Computed values

| crystal | space group | theory | remark | bulk modulus [GPa] |
|---|---|---|---|---|
| Ge1 Os4 P3 Sr2 | Amm2 | MACE-MPA-0 (machine-learned potential) | - | 80 |
| Co1 Ni4 Pd3 | I4/mmm | PBEsol | - | 215 |
| HfNbN | P4/nmm | PET-OMat-S (machine-learned potential) | - | 210 |
| CrMn2Cu | Fm-3m | PET-OMat-S (machine-learned potential) | doubtful: the cell is unstable against strain in DFT | 79 |